{"compound": "SrAg2GeS2Se2", "space_group": "No. 1", "system": "-3% biaxial strain in the (010) plane, other dimensions held", "method": "GW (G0W0 from HSE06)", "theoretical minimum direct band gap [eV]": 1.292}